Calculated properties

transition-state theory on optB88-vdW//r²SCAN+rVV10 (no better than guessing on published processes) predicts that the initial uptake of dicarbonyl(cyclopentadienyl)(ethyl)ruthenium with no inhibitor on bare Ru(0001) versus amorphous Ta2O5 with 4.7 OH per nm² (precursor at 10 Pa) (remark: r2SCAN+rVV10 missed its lab check on sticking probabilities; first steps on ideal surfaces, not a film's selectivity; one patch of a glass that a learned potential made; the limits are for a further step that takes 1 s or no time; the slab has a lower form; this approach missed its lab check on selectivity; uptake on Ru(0001) may be too high) has a log10 uptake-rate ratio, Ru(0001) over Ta$_2$O$_5$, at 150 °C (lower bound) of 0.0 and a log10(uptake rate on Ru(0001) / uptake rate on Ta$_2$O$_5$) at 150 °C, upper limit of 3.2.